Formula; Space group; Theory; Remark; Mixing energy relative to Ba2HfZrO6 and Ba2HfZrS6 in the P4/mmm structure [meV per atom]
Ba2HfZrS3O3; Cmmm, No. 65; SevenNet-0 (machine-learned potential); doubtful: the cell and its end members may not have kept one structure; 148.6